{"compound": "Mg₃RhPt₂In₃", "space_group": "P31m, #157", "system": "neutral antisite In on the Pt sublattice, 54-atom host supercell", "method": "HSE12s", "density of electronic states g(E) within roughly 0.4 eV on either side of the Fermi level [states/eV per atom]": 0.330}
{"compound": "mitrofanovite Pt3Te4", "space_group": "R-3m", "system": "Rh substituting for Pt (next to 3 Pt and 3 Te), 16.7% Rh", "method": "vdW-DF3-opt2", "density of electronic states g(E) within roughly 0.4 eV on either side of the Fermi level [states/eV per atom]": 0.400}
{"compound": "Cu7Zn", "space_group": "Fm-3m", "system": "neutral Cu-on-Zn antisite, 32-atom cell", "method": "r²SCAN", "density of electronic states g(E) within roughly 0.4 eV on either side of the Fermi level [states/eV per atom]": 0.282}
{"compound": "Pt₂NiAl₃", "space_group": "R3m, #160", "system": "Ga at the Al position (site 2 of 3), doped with 4.76% gallium", "method": "PBEsol", "density of electronic states g(E) within roughly 0.4 eV on either side of the Fermi level [states/eV per atom]": 0.502}
{"compound": "Hf3Zr2CN4", "space_group": "R3m", "system": "neutral N vacancy (site 2 of 4), 30-atom cell", "method": "PBEsol", "density of electronic states g(E) within roughly 0.4 eV on either side of the Fermi level [states/eV per atom]": 0.286}
{"compound": "Hf₃TaNb₃C₇", "space_group": "Cm, #8", "system": "neutral Nb vacancy defect (site 3 of 3), 42-atom host supercell", "method": "PBEsol", "density of electronic states g(E) within roughly 0.4 eV on either side of the Fermi level [states/eV per atom]": 0.320}
{"compound": "MoN (molybdenum mononitride)", "space_group": "P3m1, #156", "method": "LDA", "density of electronic states g(E) within roughly 0.4 eV on either side of the Fermi level [states/eV per atom]": 0.555}
{"compound": "Ca₂IrPt₃Al₄", "space_group": "P4̄m2, #115", "system": "neutral interstitial Ne atom, 30-atom host supercell", "method": "PBEsol", "density of electronic states g(E) within roughly 0.4 eV on either side of the Fermi level [states/eV per atom]": 0.407}
{"compound": "GeTiTe₃", "system": "I at the Te position in a sheet, 1/24 substitution", "method": "HSE06", "remark": "doubtful: the cells may be in different spin or electronic states, so their differences needn't come from the stated change", "density of electronic states g(E) within roughly 0.4 eV on either side of the Fermi level [states/eV per atom]": 0.269}
{"compound": "AgSn2Sb", "space_group": "R-3m", "system": "Ge substituting for Sn, 1 in 14", "method": "r²SCAN", "density of electronic states g(E) within roughly 0.4 eV on either side of the Fermi level [states/eV per atom]": 0.423}
{"compound": "Mg2LaPt2", "space_group": "I4/mmm", "method": "HISS", "density of electronic states g(E) within roughly 0.4 eV on either side of the Fermi level [states/eV per atom]": 0.370}
{"compound": "SrCa₁₁", "space_group": "P4/mmm, #123", "method": "mBEEF", "density of electronic states g(E) within roughly 0.4 eV on either side of the Fermi level [states/eV per atom]": 0.973}
{"compound": "Sr₂PtAuN", "space_group": "P4/mmm, #123", "system": "neutral antisite Au on the Sr sublattice, 30-atom host supercell", "method": "SCAN+rVV10", "density of electronic states g(E) within roughly 0.4 eV on either side of the Fermi level [states/eV per atom]": 0.379}
{"compound": "Ag8Al3", "space_group": "C2/m", "system": "neutral Al-on-Ag antisite (site 3 of 4), 33-atom cell", "method": "HSE06", "density of electronic states g(E) within roughly 0.4 eV on either side of the Fermi level [states/eV per atom]": 0.224}
{"compound": "ordered CaPd₂Sn₀.₅Ge₁.₅", "space_group": "C222, #21", "system": "Ga at the Ge position (4-fold site), 1/9 substitution", "method": "r²SCAN", "density of electronic states g(E) within roughly 0.4 eV on either side of the Fermi level [states/eV per atom]": 0.437}
{"compound": "MgZr3N", "space_group": "Pmmm", "system": "neutral Mg-on-Zr antisite (site 2 of 2), 30-atom cell", "method": "HISS", "density of electronic states g(E) within roughly 0.4 eV on either side of the Fermi level [states/eV per atom]": 0.428}